DFT results

[DFT-LDA] antifluorite Mg2C, uniaxial strain ∥ [001]: -2.4%: average electron effective mass = 0.27 m0
[r2SCAN meta-GGA] Cd3ZnTe4 (Cm), -3% biaxial strain in the (001) plane: average electron effective mass = 0.10 m0
[DFT (PBEsol)] Cd2Bi2S4IBr (Cm, #8), +2.4% (001) biaxial strain: average electron effective mass = 0.29 m0
[DFT (PBE)] BaSrHf2O6 (P4/mmm, #123), uniaxial strain ∥ [001]: +1%: average electron effective mass = 0.46 m0
[LAK] Cd5Mg3S7Se (R3m, #160): average electron effective mass = 0.24 m0
[DFT-LDA] HfSnS4 (P3m1, #156), +2.25% shear deformation between [1-100] and [11-20] (remark: doubtful): average electron effective mass = 0.48 m0
[DFT (PBEsol)] Pb3Ti2O7 (I4/mmm, #139): average electron effective mass = 0.65 m0
[PBE+D3(BJ)] HgSnBr6, two-dimensional (2D) nanosheet (remark: doubtful): average electron effective mass = 1.82 m0
[r2SCAN meta-GGA] GeSn3S5Se3 (Pm, #6), (001) biaxial strain, ε_∥ = +1.6%, ε_⊥ = 0: average electron effective mass = 0.51 m0
[TASK] GaAl3N4 (P-4m2), -2.4% biaxial strain in the (110) plane: average electron effective mass = 0.36 m0
[PBE+U] GeO2 (C222_1, #20): average electron effective mass = 0.76 m0
[DFT (PBE)] HfWO5 (I4mm, #107): average electron effective mass = 0.46 m0
[DFT-LDA] GeSb2Se4 (R3m) (remark: doubtful: the gap is so narrow that the bands may be inverted): average electron effective mass = 0.17 m0
[r2SCAN meta-GGA] LaTa3O9 (C2/m, #12) (remark: doubtful): average electron effective mass = 0.49 m0
[DFT (PBEsol)] ordered ZnS0.4Te0.6 (R3m, #160), uniaxial strain ∥ [1-100]: -0.75% (remark: doubtful: the gap is so narrow that the bands may be inverted): average electron effective mass = 0.10 m0
[DFT (PBE)] AuInO3 (C2/c): average electron effective mass = 1.03 m0
[DFT (PBEsol)] cubic LaAlO3 (Pm-3m, #221), (111) biaxial strain, ε_∥ = +2%, ε_⊥ = 0: average electron effective mass = 0.56 m0
[DFT (PBEsol)] GaAl6N7 (R3m, #160): average electron effective mass = 0.38 m0
[PBE+D3(BJ)] WMoS3Se (P3m1, #156), -1% (0001) biaxial strain (remark: doubtful): average electron effective mass = 0.52 m0
[DFT (PBE)] paraelectric LiNbO3: average electron effective mass = 0.57 m0
[PBE+D3(BJ)] SnTiS4 (P3m1, #156): average electron effective mass = 0.77 m0
[PBEsol+D3] InAl2P3 (P3m1, #156): average electron effective mass = 0.33 m0
[GLLB-SC] InAl3P4 (Pm): average electron effective mass = 0.33 m0
[GLLB-SC] rhombohedral SbI3 (R-3) (remark: doubtful): average electron effective mass = 0.58 m0